* high-pressure clinoenstatite (MgSiO3) in C2/c: r²SCAN largest ω_LO among the polar modes 1139 cm⁻¹
* Sr2ScAlS5 in Cmc2_1, #36: r²SCAN largest ω_LO among the polar modes 522 cm⁻¹
* BiSc2SbO8 in Cmmm, #65: r²SCAN largest ω_LO among the polar modes 768 cm⁻¹
* α-VO(SO4) in P4/n: r2SCAN+U+rVV10 and HSE06 largest ω_LO among the polar modes 1248 cm⁻¹
* PtIn6Ga2O8 in Fm-3m: r²SCAN largest ω_LO among the polar modes 567 cm⁻¹
* Ba5Dy8Zn4O21 in I4/m: r²SCAN largest ω_LO among the polar modes 602 cm⁻¹
* AuSiAs in C2, #5: r²SCAN largest ω_LO among the polar modes 434 cm⁻¹
* L-Mg2NF: r²SCAN largest ω_LO among the polar modes 699 cm⁻¹
* MgScVS4 in Imma, #74: r2SCAN and PBEsol+U largest ω_LO among the polar modes 410 cm⁻¹
* Y7ScO12 in C2/c, #15: r²SCAN largest ω_LO among the polar modes 630 cm⁻¹
* Cu2FeCrO4 in P-3m1: r2SCAN+U and HSE06 largest ω_LO among the polar modes 750 cm⁻¹
* Bi2MnInO6 in P1: r2SCAN+U and HSE06 largest ω_LO among the polar modes 662 cm⁻¹
* Pb2WO5 in C2/m, #12: r²SCAN largest ω_LO among the polar modes 946 cm⁻¹
* CuAlP2S6 in R3, #146: r2SCAN and r2SCAN+rVV10 largest ω_LO among the polar modes 591 cm⁻¹
* Pd3P2Se6S2 in P-3m1, #164: r2SCAN and r2SCAN+rVV10 largest ω_LO among the polar modes 729 cm⁻¹
* rhombohedral YOF in R-3m, #166: r²SCAN largest ω_LO among the polar modes 601 cm⁻¹
* Gd2W4O15 in P21/c: r2SCAN and HSE06 largest ω_LO among the polar modes 1013 cm⁻¹
* IrSbTe in P2_13, #198: r²SCAN largest ω_LO among the polar modes 219 cm⁻¹
* Mg3HgO4 in Pmn2_1, #31: r²SCAN largest ω_LO among the polar modes 662 cm⁻¹
* SrPdIrO6 in P-31c, #163: r2SCAN and HSE06 largest ω_LO among the polar modes 678 cm⁻¹
* Cs3(NH3)4F3 in I-43d: r²SCAN largest ω_LO among the polar modes 3404 cm⁻¹
* Ba2La2ZnW2O12 in R-3, #148: r²SCAN largest ω_LO among the polar modes 842 cm⁻¹
* CuCd2GaTe4 in I-42m, #121: r2SCAN and r2SCAN+rVV10 largest ω_LO among the polar modes 206 cm⁻¹
* Ba5As4 in Cmce: r2SCAN and r2SCAN+rVV10 largest ω_LO among the polar modes 167 cm⁻¹
* WSeS in P-6m2: r2SCAN and r2SCAN+rVV10 largest ω_LO among the polar modes 429 cm⁻¹
* Al2Si2O7 in C2/c, #15: r²SCAN largest ω_LO among the polar modes 1182 cm⁻¹
* In2MoO6 in P42/mnm: r²SCAN largest ω_LO among the polar modes 754 cm⁻¹
* Cu3Ta7O19 in P6_3/m, #176: r²SCAN largest ω_LO among the polar modes 997 cm⁻¹